Computed values

Crystal	Symmetry	Theory	Cell volume per atom [Å3/atom]
Ta₃TiW₂Pt₂	I4mm	DFT-r2SCAN	16.5